Task: estimate the DFT-LDA result for a (001)-oriented surface of orthorhombic Co2NiSi6 in #71 (5.6 Å thick).
Answer: surface energy 2.0 J m⁻²

Task: estimate the GGA-PBEsol result for a (110)-oriented surface of bcc W (15.6 Å thick).
Answer: surface energy 3.6 J m⁻²
In the lab, W (Im-3m) shows a mean surface energy of 2.9 J/m².

Task: estimate the PET-OMat-S (machine-learned potential) result for a (110)-oriented surface of tetragonal ZrHfN2 in #123 (9.0 Å thick).
Answer: surface energy 1.1 J m⁻²

Q: What does RPBE give for a (100)-oriented surface of orthorhombic MnVO4 in #65 (9.4 Å thick)?
A: The surface energy is 0.5 J m⁻².